Crystal, Space group, Case, Method, Remark, Anharmonic fundamental wavenumber (along this mode alone) [cm-1], Anharmonic first-overtone wavenumber [cm-1], Anharmonic fundamental wavenumber (with D in place of H) [cm-1], Anharmonic H/D wavenumber ratio, Anharmonic change of the wavenumber (from the harmonic one) [%]
tungstenite (tungsten(IV) sulfide), P6_3/mmc, "hydrogen interstitial defect next to a vacant tungsten site, 2H polytype, at the measured lattice, charge -1, Cs symmetry, local vibrational mode: the highest of 3, mainly a stretch of S-H", r2SCAN meta-GGA, the ground state's spin is unsure, 2444, 4764, 1779, 1.374, -4.8